crystal & method & remark & standard deviation over sites of the filled Kohn-Sham defect level (charge -1, as a hydroxyl beside two trapped electrons) [eV] \\
\hline
H_i in a melt-quenched a-InGaZnO$_{4}$ model, dT/dt = -270 K/ps during the quench & HISS & a learned potential made the glass; not checked against measurements; leaves out levels buried in the valence band; some of its traps are shallow in r2SCAN, and may ionise in a larger cell & 0.54 \\